[DFT-PBEsol] CrNi2AuN [P4/mmm] (remark: not the ground state): enthalpy of formation = -0.18 eV atom⁻¹